First-principles data

formula, symmetry, case, method, change in volume [%]
AlBP2, No. 187, pressure: 4.5 GPa, PBE+D3(BJ), -10.47
Li2NbO6Ta, No. 148, pressure: 4 GPa, DFT (PBEsol), -2.547
Li8PtO6, R-3, at 10 GPa, DFT (PBEsol), -7.712
ordered Ge1.5Si1.5N4, No. 174, pressure: 15 GPa, DFT (PBE), -6.559
L10 CoPt, -, pressure: 1.5 GPa, DFT (PBEsol), -0.574
O9Pb2SnTi3, No. 123, pressure: 8 GPa, DFT (PBE), -4.129
InGaAl4N6, P3m1, at 2.5 GPa, DFT (PBEsol), -1.307
ordered In0.5Ga0.5N, No. 123, pressure: 20 GPa, DFT (PBEsol), -8.167
ordered In0.25Ga0.75Sb, No. 160, pressure: 8 GPa, DFT (PBE), -12.90
β-GaSe, -, pressure: 1.5 GPa, PBE+D3(BJ), -4.274
HfO6Pb2Ti, No. 123, pressure: 8 GPa, DFT (PBE), -4.249
HfO6Pb2Zr, No. 123, pressure: 4 GPa, DFT (PBE), -2.330
β-Sn, No. 141, pressure: 1 GPa, DFT (PBEsol), -1.702
BaN2Na4, No. 141, pressure: 2 GPa, DFT (PBE), -5.487
MgSnSTe, P4/mmm, at 0.5 GPa, DFT (PBE), -0.990
IrPd3, No. 187, pressure: 4 GPa, DFT (LDA), -1.442